DFT results

CaCu2Sn in R-3m | HSE06 hybrid DFT | minimum optical phonon frequency ω_min at the Γ point (imaginary modes negative): 48.16 cm-1
Ag3Ga3S3SeTe2 in P31m | r2SCAN+D3(BJ) | minimum optical phonon frequency ω_min at the Γ point (imaginary modes negative): -39.34 cm-1
Rb4SSe in P4/mmm | DFT (PBEsol) | minimum optical phonon frequency ω_min at the Γ point (imaginary modes negative): 48.10 cm-1 | average electronic part of the relative permittivity: 3.342 | long-wavelength refractive index n_∞ averaged over polarisation directions: 1.828
Ga4HfMo2Ti5 in C2/m, +1.6% biaxial strain in the (001) plane | r2SCAN meta-GGA | minimum optical phonon frequency ω_min at the Γ point (imaginary modes negative): 84.47 cm-1
Sc2YAl2N5 in R3m, +3% biaxial strain in the (0001) plane, other dimensions held | PET-OMat-S+D3(BJ) (machine-learned potential) | minimum optical phonon frequency ω_min at the Γ point (imaginary modes negative): 104.5 cm-1
Ag2PdPt5 in Immm, +1.6% uniaxial strain along [001] | PET-OMat-S (machine-learned potential) | minimum optical phonon frequency ω_min at the Γ point (imaginary modes negative): 64.13 cm-1
AuIrSc4 in P4/mmm, on the lattice of Ti4IrAu | DFT (PBEsol) | minimum optical phonon frequency ω_min at the Γ point (imaginary modes negative): 81.58 cm-1
Heusler InPd2Zr | HSE06 hybrid DFT | minimum optical phonon frequency ω_min at the Γ point (imaginary modes negative): 71.78 cm-1
Al6AsBSb6 in R3m | r2SCAN meta-GGA | minimum optical phonon frequency ω_min at the Γ point (imaginary modes negative): 31.85 cm-1
HfS4Se2Sn2 in P-3m1 | r2SCAN+rVV10 | minimum optical phonon frequency ω_min at the Γ point (imaginary modes negative): 19.71 cm-1
GaGeMn in P4/nmm, -1.6% uniaxial strain along [100] | r2SCAN meta-GGA | minimum optical phonon frequency ω_min at the Γ point (imaginary modes negative): 89.73 cm-1
Ga2Te3 in R-3m, on the lattice of In2Te3 | r2SCAN+rVV10 | minimum optical phonon frequency ω_min at the Γ point (imaginary modes negative): -89.91 cm-1
AlGa5N2Sb4 in P3m1 | r2SCAN meta-GGA | minimum optical phonon frequency ω_min at the Γ point (imaginary modes negative): -74.92 cm-1
Sb2SnSrZn in Cmc21, on the lattice of BaSnZnSb2 | PET-MAD-S 1.6 (machine-learned potential) | minimum optical phonon frequency ω_min at the Γ point (imaginary modes negative): 37.30 cm-1
Ta4NiCo in I422, +1% uniaxial strain along [001] | SevenNet-l3i5 (machine-learned potential) | minimum optical phonon frequency ω_min at the Γ point (imaginary modes negative): 74.72 cm-1
AuLaO2 in R-3m, +1.5% biaxial strain in the (0001) plane | N12 | minimum optical phonon frequency ω_min at the Γ point (imaginary modes negative): 82.22 cm-1